{"formula": "clean (10-10) surface of AlN", "case": "recoil ejection of Al from the surface, kick 50° from the outward normal at a random open azimuth to the Al atom, which has 3 Al-N bonds to the surface and lies 0.21 Å below the highest atom, 0.93 nm² cell at 0 K, one trajectory after a recoil of 22.91 eV", "xc": "r²SCAN molecular dynamics", "peak magnitude of the restoring force acting on the Al recoil [eV/Å]": 3.07, "height gained by the aluminum atom at the force maximum [Å]": 1.68, "polar angle of the outgoing velocity as the Al comes free [degrees]": 73, "kinetic energy of the outgoing aluminum atom transverse to the surface normal as it comes free [eV]": 7.17, "instantaneous kinetic energy of the substrate atoms as the Al breaks clear [eV]": 1.99, "Δr_max of the slab atoms as the ejected Al comes clear [Å]": 1.08}